{"compound": "tetragonal MgTaCo2 intermetallic", "space_group": "P4/mmm, #123", "method": "r²SCAN", "interband ε2 (3 eV)": 22, "interband ε2 (5 eV)": 12}
{"compound": "indium antimonide-IV", "space_group": "Cmcm, #63", "method": "r2SCAN+rVV10", "mean Bader basin volume (In) [Å³]": 23.9, "mean Bader basin volume (Sb) [Å³]": 32.0}
{"compound": "monoclinic rhodium(III) bromide", "space_group": "C2/m, #12", "method": "r2SCAN+rVV10", "bulk over shear modulus": 1.86, "longitudinal sound speed [km/s]": 2.83, "transverse sound speed [km/s]": 1.58, "mean sound speed [km/s]": 1.76, "Debye temperature [K]": 177, "minimum lattice thermal conductivity [W/(m K)]": 0.38}
{"compound": "C3H11NO7P2Zn", "space_group": "P-1", "method": "r2SCAN+rVV10", "elastic constant (C11) [GPa]": 53.0, "elastic constant (C12) [GPa]": 23.4, "elastic constant (C13) [GPa]": 19.7, "elastic constant (C22) [GPa]": 75.5, "elastic constant (C23) [GPa]": 13.5, "elastic constant (C33) [GPa]": 47.9}